## NiScSi$_{2}$ (Cmcm)
r²SCAN results
volume per atom: 14.7 Å³ per atom

## O$_{32}$Rb$_{32}$ThTi$_{7}$ (P1)
r2SCANh results
volume per atom: 21.8 Å³ per atom